{"formula": "solute Ru at the Σ11 (332) [1-10] symmetric tilt boundary of a bcc Mo bicrystal", "case": "dopant on Mo site, 1.07 dopant atoms/nm²", "xc": "r2SCAN", "shortest Ru-Mo distance [Å]": 2.52, "Bader charge of the Ru solute [e]": -0.94, "expansion normal to the boundary, relative to the clean one [Å]": -0.02}